Task: estimate the r2SCAN result for an O atom (bonded to 2 In and 1 Ga; 3.98 Å from the defect) at interstitial H (charge -1; as H on metal; nearest metals In at 1.7 Å, Zn at 3.0 Å, Ga at 3.2 Å, Zn at 3.4 Å and Zn at 3.5 Å) in amorphous phase of InGaZnO4 (270 K/ps quench) (remark: not checked against measurements; a learned potential made the glass; usually not the lowest form at this charge; without the cell's charged background, about 0.2 eV higher per unit of positive charge; with the core hole its sign may differ).
Answer: initial-state ΔBE(O 1s) vs. the O mean in the defect-free film 0.18 eV and ΔE_B(O 1s, initial state) with respect to the same site in the defect-free cell 0.06 eV